Calculated properties

Compound  Symmetry  Functional  Reflectance at a wavelength of 450 nm [%]  Reflectance at a wavelength of 550 nm [%]  Reflectance at a wavelength of 633 nm [%]  Reflectance at a wavelength of 650 nm [%]
Sc₂Mg₂Ag₃Zn  P-4m2  r2SCAN  41  48  56  58
EuPt₄In  F-43m  r2SCAN  60  58  54  54
Y₅InSn₂  I4/mcm  r2SCAN  37  42  47  49
Y₄Au₃Zn  Pmm2  r2SCAN  47  60  63  64
CaIn4Ga2  Cmmm  r2SCAN  75  75  76  76
Y₂In₂Al  P4/mbm  r2SCAN  51  54  54  54
BaRhPdSb₂  P4/nmm  r2SCAN  37  41  49  50
Ba₂PtSbN  P4/mmm  r²SCAN+rVV10  35  46  46  45
C15 CaPd2  Fd-3m  r2SCAN  47  57  64  65
La2Rh3CuAl4  P-4m2  r2SCAN  58  55  55  57
Zr₂AlSi  Amm2  r2SCAN  47  47  46  46
Fe₂B₇  Pbam  r2SCAN  43  47  48  47
TiRuRhPt  Pmmm  r2SCAN  68  67  63  63
Ag₄Au₅Al  P4/mmm  r2SCAN  64  83  84  83
YbCd  Pm-3m  r2SCAN  48  47  52  54
LaCu₂Sb₂O₄Te₂  I4/mmm  r²SCAN+rVV10  25  23  29  30